Simulation summary

| crystal | method | remark | thermochemical threshold energy at 0 K [eV] |
|---|---|---|---|
| ionizing collision of an electron with a free SbOF3 molecule producing SbOF2 + F⁺ + 2e | r²SCAN-D4//ωB97X-D3(BJ) | not checked against measurements | 21.17 |
| Te⁺ + SH⁻ ion-pair channel in electron collisions with gas-phase Te(SH) | B2GP-PLYP-D3(BJ)//ωB97X-D3(BJ) | not checked against measurements | 8.94 |